DFT-r2SCAN run on Ni7CaSr2B2 in R-3m, No. 166 finished: incompressibility = 101 GPa
r2SCAN+rVV10 run on C8H8CdN6S2 in P21/c finished: average atomic basin volume of cadmium from Bader analysis = 15.5 Å³, average atomic basin volume of carbon from Bader analysis = 10.3 Å³, average atomic basin volume of nitrogen from Bader analysis = 15.4 Å³, average atomic basin volume of hydrogen from Bader analysis = 5.3 Å³, average atomic basin volume of sulfur from Bader analysis = 28.9 Å³
DFT-HSE06 run on UTl2Rb3S6 in C2/m, No. 12 finished: largest unsigned sphere-projected magnetic moment among uranium sites = 0.49 μB
DFT-r2SCAN run on Pd3NbHf4 in P4/mmm, No. 123 finished: unscreened Drude plasma energy = 4.43 eV, minimum Drude plasma frequency over polarization directions = 3.19 eV, ħω of the lowest plasmon = 12.14 eV, −Re(ε)/Im(ε) at a wavelength of 633 nm = 0.85, αs (opaque sample) = 34 %, fraction of daylight transmitted by a 10-nm-thick film = 36 %
r2SCAN+rVV10 run on TiRbCl5 in Imm2, No. 44 finished: V/N = 34.7 Å³/atom
DFT-r2SCAN run on Ce2SrN3 in P63/mmc, No. 194 finished: V/N = 17.0 Å³/atom
r2SCAN+U run on MnBaNa2F6 in R3, No. 146 finished: local magnetic moment on Mn = 4.27 μB
r2SCAN+rVV10 run on CrCuFrTe3 in P21/m, No. 11 finished: electric field gradient Vzz at Fr = -19.2 ×10²¹ V/m², EFG asymmetry (Fr) = 0.67, electric field gradient Vzz at Cu = -2.36 ×10²¹ V/m², EFG asymmetry (Cu) = 0.91, absolute value of the nuclear quadrupole coupling constant of copper = 12.6 MHz, highest NQR transition frequency for Cu = 7.09 MHz
DFT-r2SCAN run on PtAu3 in I4/mmm finished: volume-normalised absorption cross-section of a small spherical particle in water over 400–700 nm = 20 μm²/μm³, volume-normalised absorption cross-section of a small spherical particle in water over 700–1350 nm = 5.0 μm²/μm³
DFT-r2SCAN run on WAc3O6Cl3 in P63/m, No. 176 finished: shortest W–O bond length = 1.94 Å, shortest Ac–O bond length = 2.52 Å, shortest Ac–Cl bond length = 3.05 Å
r2SCAN+rVV10 run on C17H13N in C2/c finished: calculated energy gap = 3.38 eV
DFT-r2SCAN run on Au3Pt3Zr2 in R32, No. 155 finished: V/N = 17.7 Å³/atom
r2SCAN+rVV10 run on TcC4H6S4 in C2/m, No. 12 finished: incompressibility = 14 GPa
DFT-r2SCAN run on SrMgZn2 in Pnma finished: single-crystal elastic constant C11 = 52.6 GPa, single-crystal elastic constant C12 = 33.7 GPa, single-crystal elastic constant C13 = 21.8 GPa, single-crystal elastic constant C22 = 58.6 GPa, single-crystal elastic constant C23 = 30.3 GPa, single-crystal elastic constant C33 = 60.9 GPa
r2SCAN+rVV10 run on Ra6Se5S in C2/m finished: calculated SOC-corrected minimum direct gap = 2.36 eV
DFT-HSE06 run on C15H13FO3S in P-1, No. 2 finished: calculated energy gap = 4.45 eV
r2SCAN+U run on Li4NiWO6 in C2 finished: average Li Bader charge = 0.90 e, average Ni Bader charge = 1.29 e, average W Bader charge = 3.18 e, average O Bader charge = -1.35 e
DFT-r2SCAN run on Au2PdLa3 in Cmmm, No. 65 finished: real part of the relative permittivity at 633 nm = -0.54, imaginary relative permittivity (2nk) at 633 nm = 16
DFT-r2SCAN run on In2Pd3Sb2 in P21/c, No. 14 finished: DOS at EF = 0.31 per eV per atom
DFT-r2SCAN run on Zn2Mg3Ba3 in Cmcm, No. 63 finished: electric field gradient Vzz at Zn = -1.69 ×10²¹ V/m², absolute value of the nuclear quadrupole coupling constant of zinc = 4.99 MHz, highest NQR transition frequency for Zn = 1.47 MHz
DFT-r2SCAN run on AuAgZr in Imm2, No. 44 finished: shortest Zr–Ag bond length = 2.89 Å, shortest Ag–Au bond length = 2.92 Å
DFT-r2SCAN run on TiPdMnSe4 in Cm, No. 8 finished: d(log moment)/d(log volume) = 0.56, bulk modulus of elasticity = 60.5 GPa
DFT-r2SCAN run on Al3Y9N2 in P-3m1, No. 164 (remark: metallic, and in good metals electrons carry most of the heat) finished: bulk-to-shear modulus ratio = 1.46, speed of sound (longitudinal) = 5.45 km/s, transverse elastic wave velocity vt = 3.26 km/s, average acoustic velocity = 3.61 km/s, Debye characteristic temperature = 375 K, glass limit of κ_lat = 0.81 W/(m K)
DFT-r2SCAN run on Fe4Ir2AlSi in P-4m2 finished: incompressibility = 207 GPa
DFT-r2SCAN run on Ca2Rh4Ga3Ge in P-4m2 finished: average atomic basin volume of calcium from Bader analysis = 13.5 Å³, average atomic basin volume of rhodium from Bader analysis = 22.3 Å³, average atomic basin volume of gallium from Bader analysis = 15.5 Å³, average atomic basin volume of germanium from Bader analysis = 17.9 Å³
r2SCAN+U+rVV10 run on Re2CrO8 in C2/m, No. 12 finished: conduction-band effective mass 4° off the bc-plane normal = 0.59 mₑ, electron effective mass me* along the b direction = 1.2 mₑ, electron effective mass at 4° from the c axis = 3.2 mₑ
DFT-r2SCAN run on Rh5Zr2Hf in Pbam, No. 55 finished: DOS at EF = 0.39 per eV per atom
r2SCAN + SOC run on ZnB12H12 in P-1, No. 2 finished: hole-band spin splitting = 0.00 meV, valence-band spin-splitting coefficient α = 0.00 eV Å, conduction-electron spin splitting = 0.00 meV, coefficient α of the linear-in-k spin splitting in the conduction band = 0.00 eV Å
DFT-r2SCAN run on SrCu3Si in P4/nmm finished: bandwidth of hyperbolic dispersion = 0.00 eV, average interband dielectric loss factor ε″ over the 800–2500 nm band = 15
r2SCAN+rVV10 run on C18H12CuN2O2 in P21/c finished: average atomic basin volume of nitrogen from Bader analysis = 11.9 Å³, average atomic basin volume of hydrogen from Bader analysis = 6.5 Å³, average atomic basin volume of copper from Bader analysis = 11.5 Å³, average atomic basin volume of carbon from Bader analysis = 10.1 Å³, average atomic basin volume of oxygen from Bader analysis = 14.9 Å³
DFT-HSE06 run on BaPdWO6 in P312 finished: calculated energy gap = 3.07 eV
DFT-r2SCAN run on Ni7Zr2 in C2/m, No. 12 finished: electric field gradient Vzz at Zr = 4.73 ×10²¹ V/m², EFG asymmetry (Zr) = 0.07, absolute value of the nuclear quadrupole coupling constant of zirconium = 20.1 MHz, highest NQR transition frequency for Zr = 6.03 MHz